Computed values

- Cl11 Cs1 Nb4 in Pmma: DFT-r2SCAN average net Bader charge per Cs atom 0.90 e, average net Bader charge per Nb atom 1.54 e, average net Bader charge per Cl atom -0.64 e
- MnRu5Al6 in Cmmm: DFT-r2SCAN maximum spin moment within an atomic sphere 3.53 μ_B
- Au1 Co1 Th2 in P2₁/m: DFT-r2SCAN interband ε_2 at 3 eV 12, interband ε_2 at 5 eV 7.2
- Ni7 O24 P6 Tl4 in Cm: r2SCAN+U maximum spin moment within an atomic sphere 1.73 μ_B
- Ga3 La2 Pt5 in Ibam: DFT-r2SCAN La-5d N(E_F) per eV per La atom 0.75, La-4f N(E_F) per eV per La atom 0.095, Pt-5d N(E_F) per eV per Pt atom 0.25, Ga-4s N(E_F) per eV per Ga atom 0.069, Ga-4p N(E_F) per eV per Ga atom 0.45
- B2 Ni4 Y1 in P4₂/mnm: DFT-r2SCAN width of the hyperbolic region 0.00 eV, average interband ε₂ between 800 and 2500 nm 44
- Ag1 Cl4 Sc1 in C2/m: r2SCAN+rVV10 average net Bader charge per Ag atom 0.62 e, average net Bader charge per Sc atom 2.02 e, average net Bader charge per Cl atom -0.66 e
- Au1 Mg1 Zr1 in P6₃/mmc: DFT-r2SCAN R at λ = 450 nm 52 %, R at λ = 550 nm 51 %, R at λ = 633 nm 52 %, R at λ = 650 nm 52 %
- Al1 Ba1 In2 in Cmcm: DFT-r2SCAN average atomic basin volume of barium from Bader analysis 30.0 Å^3, average atomic basin volume of indium from Bader analysis 33.4 Å^3, average atomic basin volume of aluminum from Bader analysis 21.7 Å^3
- In2 Pt1 Ti1 in Cmcm: DFT-r2SCAN magnetic moment 0.00 μB/atom
- Br4 Cs2 Ga1 Rb1 in Imma: r2SCAN+rVV10 average volume per atom 40.6 Å³ per atom
- Br6 Ca1 Rb1 Tm1 in P3̄1c: r2SCAN+rVV10 nearest-neighbour bond length d(Tm–Br) 2.76 Å, nearest-neighbour bond length d(Ca–Br) 2.88 Å, nearest-neighbour bond length d(Rb–Br) 3.37 Å
- CuCNH₂S₂ in P2₁2₁2₁: DFT-r2SCAN B/G 1.73, speed of longitudinal sound waves 4.45 km s⁻¹, shear wave velocity 2.54 km s⁻¹, mean sound velocity v_m 2.83 km s⁻¹, Debye temperature 355 K, κ_L,min 0.94 W/(m K)
- Ca4 La2 O2 Sb3 in I4/mmm: r2SCAN+rVV10 total DOS at the Fermi energy calculated with SOC 0.27 per eV per atom
- NaBaP3O9 in P212121: DFT-r2SCAN average atomic basin volume of sodium from Bader analysis 8.6 Å^3, average atomic basin volume of barium from Bader analysis 24.3 Å^3, average atomic basin volume of phosphorus from Bader analysis 2.9 Å^3, average atomic basin volume of oxygen from Bader analysis 16.9 Å^3
- Be1 F6 K1 Lu1 in P2₁/m: DFT-r2SCAN F 2p orbital occupancy per atom 5.6, normalized first moment of the occupied F 2p projected density of states about the VBM -2.03 eV
- F6 K1 Tl3 in P2₁/c: DFT-r2SCAN E(VB) − E(VB−1) 0.00 eV
- Au2 Ti4 Zn5 in P2/m: DFT-r2SCAN Ti-3d N(E_F) per eV per Ti atom 1.06, Au-5d N(E_F) per eV per Au atom 0.11, Zn-3d N(E_F) per eV per Zn atom 0.013
- Au1 Pd1 Ti1 Zn1 in F4̄3m: DFT-r2SCAN Ti 3d orbital occupancy per atom 2.9, occupied Ti 3d band centre relative to E_F -2.23 eV, Pd 4d orbital occupancy per atom 9.4, occupied Pd 4d band centre relative to E_F -3.46 eV, Au 5d orbital occupancy per atom 9.6, occupied Au 5d band centre relative to E_F -5.48 eV
- Ba1 S4 Sb2 in P2₁/c: r2SCAN+rVV10 Ba 5p orbital occupancy per atom 6.0, normalized first moment of the occupied Ba 5p projected density of states about the VBM -12.42 eV, Sb 5s orbital occupancy per atom 1.8, normalized first moment of the occupied Sb 5s projected density of states about the VBM -8.19 eV, Sb 5p orbital occupancy per atom 2.4, S 3p orbital occupancy per atom 4.8
- Co1 Pd1 Ti1 Zr1 in P4mm: DFT-r2SCAN Zr-4d N(E_F) per eV per Zr atom 0.90, Ti-3d N(E_F) per eV per Ti atom 0.56, Co-3d N(E_F) per eV per Co atom 0.23, Pd-4d N(E_F) per eV per Pd atom 0.20
- Np1 Rb3 S6 Sc2 in C2/m: r2SCAN+rVV10 shifted to the HSE06 gap long-wavelength index of refraction 2.29, optical permittivity ε_opt 5.25, n at 589 nm 2.63, optical anisotropy Δn in the long-wavelength limit 0.276, birefringence value (Δn) at λ = 589 nm 0.685, direct absorption onset at α = 1 μm⁻¹ 1.82 eV
- Np1 Sb1 Se4 in C2/m: r2SCAN+rVV10 plasma frequency ω_p 2.06 eV, square root of the mean-square Fermi velocity 3.11 ×10⁵ m/s, λ × ρ_0 40.6 ×10⁻¹⁶ Ω m², minimum unscreened plasma frequency 1.00 eV, ω_p,max 2.43 eV, best-axis ρλ 30.4 ×10⁻¹⁶ Ω m²
- Al1 Co1 Rh1 Zr1 in F4̄3m: DFT-r2SCAN maximum spin moment within an atomic sphere 1.43 μ_B